H₁₂CuSnN₂O₆ (space group P1̄) / rev-vdW-DF2 / largest local spin magnetic moment μ_spin 0.576 μB